Simulation summary

Task: estimate the r2SCAN result for Ca2YRh9 (space group R-3m).
Answer: rigidity modulus 55.4 GPa, modulus of elasticity 149 GPa, negative ratio of transverse to axial strain 0.34, volumetric mass density 8.84 g/cc, bulk modulus −V(∂P/∂V) 157 GPa and elastic anisotropy index Aᵁ 0.96